First-principles data

With MACE-MPA-0+D3(BJ) (machine-learned potential), we obtain for LaSbAs2O8 [I-4] (remark: doubtful: the cell and its end members may not have kept one structure) a formation energy referenced to the I41/a phases of LaAsO4 and SbAsO4 of 6.467 meV per atom.